At the PBEsol+SOC level, BaCrNbO6Sr (F-43m, cubic) (spins alternating (001) planes) (remark: doubtful: it includes the strain energy of another functional's geometry) shows an energy referenced to the state obtained from a ferromagnetic (FM) initial guess of -77.03 meV per Cr atom.
At the mBEEF level, Ag2CrFSe2 (Pmmn, orthorhombic) (no spin) (remark: doubtful: it includes the strain energy of another functional's geometry) shows an energy referenced to the state obtained from a ferromagnetic (FM) initial guess of 2356 meV per Cr atom.